Calculated properties

When TlCu2SbS4 in Ama2 is calculated with hybrid DFT (HSE06), the ΔEf is -0.19 eV per atom.
When As2 Ge2 Te5 in Cm, No. 8 is calculated with r²SCAN+rVV10, the ΔEf is -0.01 eV per atom.
When Ag2 B1 Ga1 O4 in I-4, No. 82 is calculated with DFT (r2SCAN), the shear modulus is 34 GPa and the Young's modulus (Y) is 94 GPa.
When the (120) C5 Ge1 Si4 surface in I-4, No. 82 is calculated with DFT (r2SCAN), the specific surface energy is 3.11 J m-2.
We ran r²SCAN+rVV10 on Mg1 S3 Te1 in P63, No. 173 (remark: without LO-TO splitting) and found that its highest-frequency Γ mode without LO–TO splitting is 366 1/cm.
We ran DFT (r2SCAN) on Co9 Fe3 Si4 in Cmmm, No. 65 and found that its compression modulus is 237 GPa.
When delafossite CuAlO2 in R-3m, No. 166 is calculated with DD-r²SCANH with spin-orbit coupling, the calculated band gap Eg is 3.92 eV.
We ran r²SCAN, with independent particles on Ba1 Cd1 Si1 in P4/nmm, No. 129 (gap: HSE06, wavelength: 365, period: 100, width: 30, height: 150) and found that its film refractive index at 365 nm is 2.36 and its extinction coefficient k of the film at 365 nm is 3.01.
When As8 Hg1 Mg11 in I41, No. 80 is calculated with r²SCAN+rVV10, the volume is 23.7 Å³/atom.
When In7 K1 S14 Tl6 in R-3, No. 148 (temperature: 600, bands: hse06, doping: 19) is calculated with Boltzmann transport with scattering in proportion to the density of states (r²SCAN's bands fitted to HSE06's, with spin-orbit coupling), the Seebeck coefficient at 600 K and an electron concentration of 10¹⁹ cm⁻³ (scattering rate proportional to the DOS) is -299 μV K⁻¹ and the S (p = 10¹⁹ cm⁻³, T = 600 K, 1/τ ∝ DOS) is 326 μV K⁻¹.
When the (001) surface of Pd5GeSb in P4/mmm is calculated with r²SCAN+rVV10, the specific surface energy is 1.57 J m-2.
When K1 Mo2 N12 Nb1 Si6 in P63/mcm, No. 193 is calculated with Boltzmann equation in r²SCAN, the wave-like tunneling fraction of the lattice thermal conductivity at room temperature from the Boltzmann transport equation with r2SCAN is 2.08 %, the lattice thermal conductivity anisotropy κ_max/κ_min at room temperature (r2SCAN) is 83.6, the r2SCAN phonon thermal conductivity κph in the direction of poorest heat conduction at room temperature is 0.95 W/(m·K), the r2SCAN average phonon linewidth-to-frequency ratio at room temperature is 0.3 % and the Tr(κL)/3 at room temperature from DFT (r2SCAN) and the Boltzmann transport equation is 53.16 W/(m·K).